With r2SCAN meta-GGA, we obtain for interstitial He in TiSi2 (Fddd) (most stable site, He next to 1 Ti and 2 Si, host Si displaced off the lattice sites) a lowest of the three local vibrational mode energies of He (host atoms fixed) of 54 meV, an energy quantum of the second-highest of the three localised helium vibrations with the host held fixed of 62 meV and a vibrational quantum hν of He in a rigid host (stiffest of three modes) of 109 meV. Calculations on interstitial helium in Rh (Fm-3m, no. 225) (another low site, He next to 4 Rh, 1.65 Å from the nearest ideal Rh site) with r2SCAN meta-GGA yield a lowest of the three local vibrational mode energies of He (host atoms fixed) of 54 meV, an energy quantum of the second-highest of the three localised helium vibrations with the host held fixed of 54 meV and a vibrational quantum hν of He in a rigid host (stiffest of three modes) of 54 meV. Calculations on interstitial helium in Ni (Fm-3m, no. 225) (ferromagnetic, most stable site, He next to 4 Ni) with RPBE yield a lowest of the three local vibrational mode energies of He (host atoms fixed) of 49 meV, an energy quantum of the second-highest of the three localised helium vibrations with the host held fixed of 49 meV and a vibrational quantum hν of He in a rigid host (stiffest of three modes) of 49 meV. With r2SCAN meta-GGA, we obtain for He at a vacancy trap on the Cu sublattice of Al2Cu (I4/mcm, no. 140) (He next to 10 Al and 3 Cu, one Al atom moved from its own site to a site of Cu) a lowest of the three local vibrational mode energies of He (host atoms fixed) of 36 meV, an energy quantum of the second-highest of the three localised helium vibrations with the host held fixed of 48 meV and a vibrational quantum hν of He in a rigid host (stiffest of three modes) of 51 meV.